First-principles data

Ir2B in P6_3/mmc, No. 194 was studied in r2SCAN, where its volumetric mass density equals 18.48 g/cm^3, its ΔE vs. competing phases equals 47 meV/atom, its cohesive energy equals 6.94 eV atom⁻¹ and its electronic density of states at the Fermi level N(EF) equals 0.61 per eV per atom. Within r²SCAN+D4, Y8C3 in R-3m, No. 166 (remark: the magnetic order is undecided) is found to have a magnetization M of 0.2 Bohr magnetons per atom. Dy2NH2 in P-3m1, No. 164 was studied in r²SCAN+rVV10 (remark: 4f levels left out), where its calculated bandgap energy equals 0.0 eV. Within HSE06, Li5Zn2GaN4 in I-4 is found to have a calculated lowest direct bandgap of 2.73 eV and a calculated band gap including spin-orbit coupling of 2.73 eV. Bi2Sn8HgIr7Rh2 in R-3m, No. 166 was studied in r2SCAN, where its cell volume per atom equals 21 Å³ per atom. NaZr2(AsO4)3 in R-3c was studied in r2SCAN, where its enthalpy of formation equals -2.3 eV atom⁻¹. Within HSE06, Sc7ZrV7O32C in Cm, No. 8 is found to have a cell volume per atom of 12 Å³ per atom. Within r²SCAN+rVV10, CrScBiO7 in P-3, No. 147 is found to have a cell volume per atom of 14 Å³ per atom. Within r2SCAN, He_{i} in NpAgO4 in R-3m, No. 166 is found to have a binding energy of an extra helium atom to the host lattice of -0.66 eV, a volume change on inserting one He atom of 4.5 Å3 and a M_tot(host cell + one He atom) − M_tot(host cell) of 0.00 μB. LiBSe2 in P-4m2, No. 115 was studied in r²SCAN+rVV10, where its enthalpy of formation equals -0.5 eV atom⁻¹. Y4Rh3Pd9 in Pm-3m was studied in r2SCAN, where its maximum local magnetic moment equals 0.56 μB, its μ_0M_s equals 0.00 T, its absolute value of the spin polarization at EF equals 0.00 % and its E(lowest non-FM order) − E(FM) equals -5 meV per magnetic atom. Ni2CuSe6 in P2_1/c, No. 14 was studied in r2SCAN, where its cell volume per atom equals 18 Å³ per atom. The (100) surface of rock-salt SnTe in Fm-3m was studied in r²SCAN+rVV10, where its ionization potential equals 4.2 eV. Within r2SCAN, the (001) Cu2Ca4BaN4 surface in P4/ncc, No. 130 is found to have a specific surface energy of 0.8 J/m². Ni3IrN in Pm-3m was studied in r2SCAN (remark: the magnetic order is undecided), where its magnetization M equals 0.0 Bohr magnetons per atom. Within the study of a defect (r²SCAN+rVV10, against HSE06's band edges), Ge_{As} in As2O5Te in C2/c, No. 15 is found to have a mid-gap defect formation energy in the most favourable chemical-potential limit of 1.41 eV.